{"compound": "3C-SiC", "space_group": "F-43m", "system": "Mo on Si's site, in its lowest form at each charge", "method": "HSE06", "remark": "not checked against measurements", "relaxation volume (charge 0) [Å³]": 7.5, "slope of the formation energy with tensile biaxial strain in the (001) plane (charge 0) [meV/%]": -143, "slope of the formation energy with tensile strain under uniaxial stress along [110] (charge 0) [meV/%]": -76}
{"compound": "BH2N(CH3)2* dissociation into N(CH3)2* and BH2* on Mo(110)", "method": "r²SCAN+rVV10//rev-vdW-DF2", "remark": "not checked against measurements", "reaction energy (each species adsorbed separately) [eV]": 0.30}
{"compound": "a-Al2O3 with a surface OH coverage of 7.2 per nm²", "system": "chlorotrimethylsilane adsorbed, 1.11 nm² supercell, gas pressure 10 Pa", "method": "transition-state theory on r²SCAN+rVV10", "remark": "not checked against measurements; one patch of a glass that a learned potential made; the slab has a lower form", "log10 of the equilibrium fractional coverage by the intact molecule, ignoring reactions (250 °C)": -6.4}
{"compound": "SiMe3(OMe) adsorbed on bare Ru(0001)", "system": "molecular adsorbate, areal density 0.99 nm⁻²", "method": "r²SCAN+rVV10", "deformation energy of the surface [eV]": 0.07, "deformation energy of the adsorbate [eV]": 0.13, "interaction energy of the deformed adsorbate and surface [eV]": -1.24, "nonlocal dispersion term of the adsorption energy [eV]": -0.62}
{"compound": "atomic H adsorbed on bare C54-TiSi2(001)", "system": "coverage 0.64 per nm²", "method": "r²SCAN+rVV10", "remark": "the thin slab distorts; the surface is metastable, as it has a lower form", "deformation energy of the surface [eV]": 0.10, "interaction energy of the deformed adsorbate and surface [eV]": -2.69, "nonlocal dispersion term of the adsorption energy [eV]": -0.03, "zero-point energy change on adsorption [eV]": 0.17, "highest harmonic wavenumber of the adsorbate [cm-1]": 1287}
{"compound": "gas-phase dissociative electron attachment e⁻ + FeCpMe(CO) → FeMe(CO)⁻ + Cp", "method": "B2GP-PLYP-D3(BJ)//ωB97X-D3(BJ)", "remark": "not checked against measurements", "thermochemical threshold energy at 0 K [eV]": 2.62}
{"compound": "amorphous InGaZnO_x (In/Ga/Zn molar ratio 3/2/1)", "system": "Ga atom (bonded to 5 O at 1.85 to 2.24 Å), sample 2, generated by quenching, no defect introduced", "method": "r²SCAN with semicore states", "remark": "such values missed their lab check; a learned potential made the glass", "quadrupole coupling C_Q of ⁷¹Ga [MHz]": -15.2}
{"compound": "tetragonal (P42/nmc) Hf0.5Zr0.5O2 with Ca on 3.12% of the cation sites, compensating vacancies on 1.56% of the O sites and uncompensated vacancies on 3.12% of the O sites", "system": "stress-free, one quasi-random Zr16Hf15CaO61 cell", "method": "r²SCAN+rVV10", "remark": "this method missed its lab check; functionals disagree widely", "mean static permittivity (at fixed strain)": 94.5, "lowest principal static permittivity (at fixed strain)": 20.1, "middle principal static permittivity (at fixed strain)": 53.2, "highest principal static permittivity (at fixed strain)": 210.2}
{"compound": "InGaZnO4", "space_group": "P2/m", "system": "Sn on Ga's site next to a vacancy of O, with its cations ordered, on the O site with 1 Ga + 3 In neighbours at a mean 2.15 Å, net spin 0 μB at charge +3 and 1 μB at charge +2, in a metastable form at charge +2", "method": "r²SCAN + one-dimensional multiphonon theory with HSE06 coupling", "remark": "one charge is never the lowest (negative U); the pair isn't bound at some charges; one vibration describes it poorly; from an extrapolated curve; near or past the s-wave limit, so it only shows fast capture; such values missed their lab check badly, and real capture can be far faster", "direct multiphonon capture cross-section at 300 K (electron capture at charge +3) [cm²]": 2.8e-11}
{"compound": "gas-phase reaction Si(SiH3)Cl3 → SiCl3 + SiH3", "method": "a collision-limit estimate on r²SCAN-D4//PBE0-D3(BJ)", "remark": "not checked against measurements", "log10 of an upper bound on the high-pressure rate constant in s⁻¹ (200 °C)": -14.2, "log10 of an upper bound on the high-pressure rate constant in s⁻¹ (300 °C)": -8.5, "log10 of an upper bound on the high-pressure rate constant in s⁻¹ (400 °C)": -4.5}
{"compound": "Rh_2 on TiN(111) with the next N plane completely substituted by O", "system": "adsorption only, no surface reaction", "method": "r²SCAN+rVV10", "remark": "this method missed its lab check; rests on an intact structure that is metastable against reacting with the surface; an idealized termination", "energy of the heaped or upright form less the flat-lying form [eV]": 0.97}
{"compound": "freestanding (-111)-oriented monoclinic Hf0.5Zr0.5O2 (P21/c) thin film with a thickness of 3 cation layers", "system": "Hf and Zr planes interleaved one by one, at the film's relaxed in-plane lattice constants, as-cut reference areas, both faces bare", "method": "HSE06 on r²SCAN+rVV10 geometries", "remark": "not checked against measurements; the k-mesh can miss a band edge", "ionisation energy (mean of both faces) [eV]": 7.62, "electron affinity (mean of both faces) [eV]": 2.39, "calculated band gap (counting any surface states) [eV]": 5.23}
{"compound": "Nb(N(CH3)2)2 on Si-terminated NbSi2(10-12)", "method": "r²SCAN+rVV10//rev-vdW-DF2", "remark": "the same calculation in rev-vdW-DF2 missed its lab check", "formation energy (against Nb(s), CH4(g), NH3(g) and H2(g)) [eV]": 1.64}
{"compound": "Ir", "space_group": "Fm-3m", "system": "free-standing 1.36 nm thick (110) film, 10 atomic layers", "method": "RPBE on rescaled r²SCAN geometries", "remark": "this method missed its lab check on elements' work functions", "work function [eV]": 4.82}
{"compound": "surface reaction RhCl(PF3)2(ads) + BH2(ads) → Rh(PF3)2(ads) + BH2Cl(ads) on Rh(111)", "method": "rev-vdW-DF2", "remark": "this method missed its lab check; further bonds break past the saddle", "activation barrier from the separately adsorbed reactants [eV]": 0.46}
{"compound": "amorphous Si3N4 surface with 4.3 NH2 nm⁻² and 4.3 NH nm⁻²", "system": "reaction C4H11O3Si* + H* → C4H10 + H2O3Si* at a full inhibitor layer of butyltrihydroxysilane (bound by Si(nBu)(OH)3 + NH2* → SiC4H11O3* + NH3; 3.4 per nm²), slab cell with a surface area of 1.16 nm²", "method": "r²SCAN+rVV10", "remark": "this method missed its lab check on layers' densities and losses; its edge-sharing tetrahedra may be unusually reactive; one patch of a glass that a learned potential made; the slab has a lower form", "activation barrier [eV]": 3.05, "reaction energy (to the adsorbed products) [eV]": -0.22, "reaction energy (to the separated products) [eV]": 0.07, "desorption energy of the gaseous product [eV]": 0.29}
{"compound": "gas-phase ion-pair formation e⁻ + InCl2(OtBu) → InCl2⁻ + OtBu⁺ (rearranged) + e⁻", "method": "B2GP-PLYP-D3(BJ)//ωB97X-D3(BJ)", "remark": "not checked against measurements", "thermochemical threshold energy at 0 K [eV]": 5.58}
{"compound": "the reaction cyclo[C(CHCH3)CHCHCHCH]* → cyclo[C(CHCH2)CHCHCHCH]* + H* on Ru/Si-terminated CsCl-type RuSi(110)", "method": "harmonic transition-state theory on optB88-vdW//rev-vdW-DF2", "remark": "the same calculation in rev-vdW-DF2 missed its lab check on barriers", "log10 of the forward rate constant in s⁻¹ (200 °C)": 4.2, "log10 of the forward rate constant in s⁻¹ (300 °C)": 5.7, "log10 of the forward rate constant in s⁻¹ (400 °C)": 6.7, "log10 of the backward rate constant in s⁻¹ (300 °C, per site at unit coverages)": 6.6, "log10 of the reaction probability per collision from the gas (300 °C)": -0.1}
{"compound": "amorphous InGaZnO_x (In/Ga/Zn molar ratio 2/1/1)", "system": "O atom (bonded to 2 In and 1 Ga; 3.78 Å from the defect) at an O vacancy (charge +2; the missing O was bonded to 2 In and 1 Ga; nearest metals In at 2.2 Å, Ga at 2.7 Å, Zn at 2.7 Å, In at 2.7 Å and Zn at 3.0 Å)", "method": "LAK on r²SCAN geometries", "remark": "such values missed their lab check; a learned potential made the glass", "quadrupole coupling C_Q of ¹⁷O [MHz]": 5.54}
{"compound": "H-covered Si(111)", "system": "reaction Si3H8(g) + H* → SiH3* + Si2H6(g) (exchange with a surface group; the molecule's Si atom gives one of its own H atoms to the leaving group, and takes the surface's) at a surface Si atom, 1.15 nm² cell", "method": "rev-vdW-DF2//r²SCAN+rVV10", "remark": "not checked against measurements; a higher saddle may lie on the way", "activation barrier (from the adsorbed state) [eV]": 1.69, "transition-state energy (relative to the separated reactants) [eV]": 1.36, "reverse barrier (from the adsorbed products) [eV]": 1.89, "overall barrier (largest rise from any state to a later one, desorption included) [eV]": 1.69}
{"compound": "an O vacancy near the interface of HfO2/SiO2 on Si(001) (model 2)", "system": "0.8 Å into the amorphous SiO2 from interface 1, the upper (001) face of Si against SiO2, total charge 0, reaction: Si-Si + H2O → Si-OH + H-Si", "method": "RPBE + transition-state theory with a kT/h prefactor", "remark": "one path at one site in one model; not checked against measurements", "log10 of the zero-point-corrected forward rate per second (at 125 °C)": -2.1, "log10 of the zero-point-corrected forward rate per second (at 400 °C)": 4.3, "log10 of the zero-point-corrected reverse rate per second (at 125 °C)": -20.4, "log10 of the zero-point-corrected reverse rate per second (at 400 °C)": -6.6}
{"compound": "unpassivated Ge(100) surface, p(2×2) reconstruction with buckled dimers", "system": "etch step CF4(g) → CF3 (on 1 Ge) + F (on 1 Ge) (CF4 breaking its C-F bond), A = 1.28 nm² per surface cell", "method": "transition-state theory on r²SCAN+rVV10", "remark": "not checked against measurements", "log10 of the rate of crossing the barrier in s⁻¹ (from the gas at 1 Torr, per free site, 25 °C)": -19.8, "log10 of the rate of crossing the barrier in s⁻¹ (from the gas at 1 Torr, per free site, 250 °C)": -9.7, "log10 of the rate of crossing the barrier in s⁻¹ (from the gas at 1 Torr, per free site, 600 °C)": -4.0, "log10 of the rate constant of crossing the barrier in s⁻¹ (from the adsorbed state, 25 °C)": -13.1, "log10 of the rate constant of crossing the barrier in s⁻¹ (from the adsorbed state, 250 °C)": -1.8}
{"compound": "gas-phase reaction IrCp(vtms)(CO) → IrCp(vtms) + CO", "system": "vtms: vinyltrimethylsilane", "method": "CCSD(T)//PBE0-D3(BJ)", "remark": "not checked against measurements", "bond dissociation enthalpy at 298 K [kJ/mol]": 207.4}
{"compound": "pre-reactive complex for gas-phase ligand exchange between Rh(CH2CHCH2)(CO)2 and AlH3 to form RhH(CO)2 and AlH2(CH2CHCH2)", "system": "multiplicity = 1", "method": "PBE0-D3(BJ)//ωB97X-D3(BJ)", "remark": "not checked against measurements", "enthalpy at 298 K relative to the separated reactants [kJ/mol]": -68.0}